Computed values

pristine (100) surface of TiN, reaction Ru(PhEt)(Et-chd) → Ru(PhEt)* + Et-chd* (Ru(PhEt)(Et-chd) = (1-ethyl-1,4-cyclohexadiene)(ethylbenzene)ruthenium) at a full inhibitor layer of bis(dimethylamino)dimethylsilane (bound by SiMe2(NMe2)2 → SiC4H12N* + C2H6N*; 1.1 per nm²), less one molecule per cell,, 1.78 nm² periodic slab model by optB88-vdW//r²SCAN+rVV10 (remark: not checked against measurements) => reaction energy from the separated reactants to the adsorbed products -2.23 eV
gas-phase dissociation BH2(AsH3)⁻ (rearranged) → BH(AsH3)⁻ (rearranged) + H by ωB97M-V//ωB97X-D3(BJ) (remark: not checked against measurements) => dissociation energy D_0 4.02 eV
H/Ge(100)-(2×1) with H-Ge-Ge-H dimers, etch step (*Ge)2(*GeH)GeH + HBr(g) → (*Ge)2(*GeH)GeBr + H2(g) (HBr replacing H), lateral cell size: 1.28 nm² by r²SCAN+rVV10 => Ge-Br distance at the transition state (a bond that the reaction forms) 3.07 Å, H-H distance at the transition state (a bond that the reaction forms) 0.82 Å, bromine–hydrogen separation in the transition state for the bond that breaks 2.11 angstrom, germanium–hydrogen separation in the transition state for the bond that breaks 1.96 angstrom, lower limit on the imaginary-mode frequency νi at the saddle point 580 cm^-1
adlayer of EtCp on Co/Si-terminated CoSi2(110), periodic surface cell of 1.62 square nanometres by RPBE//rev-vdW-DF2 (remark: not checked against measurements) => adsorbate formation energy averaged over the layer, 0.6 nm⁻², with chemical potentials set by CH4(g) and H2(g) 8.22 eV, adsorbate formation energy averaged over the layer, 1.2 nm⁻², with chemical potentials set by CH4(g) and H2(g) 8.38 eV, adsorbate formation energy averaged over the layer, 1.9 nm⁻², with chemical potentials set by CH4(g) and H2(g) 8.63 eV, adsorbate formation energy averaged over the layer, 2.5 nm⁻², with chemical potentials set by CH4(g) and H2(g) 8.75 eV, adsorbate formation energy averaged over the layer, 3.1 nm⁻², with chemical potentials set by CH4(g) and H2(g) 9.00 eV, adsorbate formation energy averaged over the layer, 4.9 nm⁻², with chemical potentials set by CH4(g) and H2(g) 9.37 eV